Simulation summary

With r²SCAN, we obtain for the Fe12Hf2P7(11-20) surface (P-6, hexagonal) (outermost layer P, subsurface Fe) a workfunction of 4.0 eV.

Calculations on the B3Fe5(001) surface (I4/mcm, tetragonal) (outermost layer B, subsurface 2 Fe) with r²SCAN yield a workfunction of 5.3 eV.